Nb<sub>14</sub>Al<sub>28</sub>C<sub>35</sub>F (No. 146), spin-paired calculation; r2SCAN; average volume per atom: 11.2 Å^3/atom
LaGdO<sub>2</sub> (No. 141), (1 0 0) surface; r2SCAN; surface energy per unit area: 0.80 J/m2
holmium(III) telluride (No. 70); r2SCAN+rVV10; density: 6.95 g cm⁻³; decomposition energy ΔE<sub>d</sub> (compound minus competing phases): -102 meV/atom
Ag<sub>2</sub>HgGeTeS<sub>3</sub> (No. 8); r2SCAN+rVV10; density: 6.06 g cm⁻³; decomposition energy ΔE<sub>d</sub> (compound minus competing phases): 41 meV/atom; cohesive energy: 3.08 eV per atom
Li<sub>2</sub>TaO<sub>3</sub> (No. 71), (1 0 3) surface; r2SCAN; surface energy per unit area: 1.12 J/m2
Y<sub>3</sub>Ni (No. 62), (1 1 0) surface; r2SCAN; WF: 3.31 eV
MnAsSe<sub>4</sub> (No. 12); r2SCAN+rVV10; density: 5.55 g cm⁻³; decomposition energy ΔE<sub>d</sub> (compound minus competing phases): 46 meV/atom; cohesive energy: 3.24 eV per atom; DOS at the Fermi level: 0.25 per eV per atom
Ga<sub>2</sub>Si<sub>2</sub>O<sub>7</sub> (No. 14), neutral point defect V<sub>Ga</sub>; r2SCAN; change in net spin moment caused by a single vacancy: 1 μB
Sc<sub>2</sub>BiTe (No. 57), (1 0 0) surface; r2SCAN; surface energy per unit area: 0.77 J/m2
Y<sub>5</sub>Ge<sub>3</sub> (No. 193), (10-12) surface; r2SCAN+rVV10; surface energy per unit area: 1.32 J/m2
calcium carbonate (No. 2); r2SCAN; magnetization M: 0.00 Bohr magnetons per atom
Ti<sub>5</sub>Rh<sub>6</sub>Ge (No. 10); revTPSS; formation energy per atom: -0.77 eV per atom
Ga2AlAsSe3 (P1), start: r²SCAN; G0W0 from r2SCAN; minimum direct G0W0 band gap (r2SCAN starting point): 2.37 eV; direct QP gap minus fundamental QP gap (G_0W_0 from r2SCAN): 0.02 eV
FeB-type YCu (No. 62); r2SCAN; current spin polarization P (majority minus minority): 0.00 %; smallest principal plasma frequency: 2.90 eV; intraband plasma frequency maximised over crystal directions: 3.26 eV; product of bulk resistivity and electron mean free path: 20.2 10⁻¹⁶ Ω m²; ρλ figure of merit along the optimum axis: 17.4 10⁻¹⁶ Ω m²; resistivity times electron mean free path along the axis where the product is largest: 22.0 10⁻¹⁶ Ω m²
Mg<sub>2</sub>SnGeP<sub>4</sub> (No. 82), point defect Fe<sub>Ge</sub>; r2SCAN, against HSE06's band edges; donor ionisation energy (E<sub>C</sub> − E<sub>D</sub>): 1.99 eV; acceptor level above the VBM: 0.70 eV; deepest defect transition level, from the nearer of the VBM and CBM: 0.70 eV
GaVO3 (P-1); r2SCAN+U; magnetization M: 0.00 Bohr magnetons per atom
Bi<sub>4</sub>GeSe<sub>7</sub> (No. 164); HSE06+D3; computed E<sub>g</sub>^dir: 0.62 eV; computed band-gap energy (incl. SOC): 0.00 eV; density: 7.70 g cm⁻³; decomposition energy ΔE<sub>d</sub> (compound minus competing phases): 11 meV/atom
Ti5Te (C2/m); PBEsol; density: 5.92 g cm⁻³; decomposition energy ΔE<sub>d</sub> (compound minus competing phases): 43 meV/atom; DOS at the Fermi level: 1.18 per eV per atom
HfZrO (No. 31); r2SCAN; magnetization M: 0.00 Bohr magnetons per atom
YAlC (No. 63), (1 3 0) surface; vdW-DF3-opt2; surface energy per unit area: 1.50 J/m2
Y2Zn3 (Immm), (013) surface; r2SCAN; surface energy per unit area: 1.14 J/m2
Pd13Si2 (P-1), (012) surface; r2SCAN; WF: 4.84 eV
NaPO<sub>2</sub>NH (No. 148), face: (0 0 1); r2SCAN; surface energy of the most stable (001) termination: 0.85 J/m2
reidite (zirconium orthosilicate); r2SCAN (on a learned potential's structures, which DFT didn't relax again where its forces were small, with any size correction from that potential's own relaxations); diffusion barrier of interstitial copper along the most favourable path: 0.79 eV
Hg<sub>3</sub>Te<sub>2</sub>S (No. 44), neutral point defect V<sub>Hg</sub>; r2SCAN+rVV10; change in net spin moment caused by a single vacancy: 0.00 μB
Lu<sub>2</sub>GeO<sub>5</sub> (No. 15); the study of doping limits (r2SCAN, against HSE06's band edges); n-type Fermi-level pinning position below the conduction band edge: 1.06 eV
ZnAlSbTe (R3m), (11-20) surface; band alignment in G0W0 (on r2SCAN's bands); E<sub>vac</sub> − E<sub>VBM</sub> at the G0W0 level: 5.85 eV; electron affinity χ at the G_0W_0 level: 3.57 eV; CBM energy above the H⁺/H₂ redox level at pH 7 (G₀W₀): 0.46 eV; G0W0 driving force for oxygen evolution at pH 7: 0.60 eV; limiting driving force for water splitting at pH 7 on the most stable surface (G0W0): 0.46 eV
FeAsSe (P21/c); HSE06; computed band-gap energy: 1.16 eV; vs experimental value: band gap 0.6 eV (arsenopyrite type, ceramic, thermal gap, from data at 600-900 K, resistivity versus temperature)
Fe4Ir (I4/m), (321) surface; r2SCAN; WF: 4.19 eV
Zr<sub>3</sub>Co<sub>4</sub>Ge<sub>4</sub> (No. 71); r2SCAN; G: 91 GPa; Young modulus: 228 GPa
Gd<sub>2</sub>SnI<sub>2</sub> (No. 164); r2SCAN+rVV10; energy barrier for interlayer sliding: 1.37 meV Å⁻²; sliding energy barrier (higher value if there are two interlayer gaps): 1.37 meV Å⁻²
Sb<sub>2</sub>TeSe<sub>2</sub> (No. 166), point defect Sb<sub>i</sub>; a hydrogen-like model (on r2SCAN+rVV10's band mass) (remark: a hydrogen-like estimate); HSE06 donor charge transition level below the conduction band minimum: 0.00 eV